Simulation summary

compound & space group & theory & remark & E$_{form}$ [eV per atom] \\
\hline
ScGe$_{2}$SbTe$_{5}$ & P3m1 & rVV10 & - & -0.40 \\
AlB$_{3}$N$_{3}$P & Pmm2 & LDA & doubtful: it includes the strain energy of another functional's geometry & -0.41 \\
Co$_{3}$Ni$_{3}$Cd$_{2}$N$_{2}$ & Pmmm & PBEsol & - & -0.09 \\
ordered Ta$_{0.5}$Nb$_{0.5}$WSe$_{4}$ & Pmm2 & r²SCAN+D3(BJ) & - & -0.77 \\
YBi2 & Cmce & MACE-MPA-0 (machine-learned potential) & - & -0.57 \\
FeWO$_{3}$F$_{2}$ & Cmcm & PBE+U & - & -2.34 \\
Zn$_{2}$PBr & R3m & PET-MAD-S 1.6+D3(BJ) (machine-learned potential) & - & -0.55 \\
ordered TaW$_{0.5}$Mo$_{0.5}$Se$_{4}$ & P3m1 & PBE+D3(BJ) & - & -0.70 \\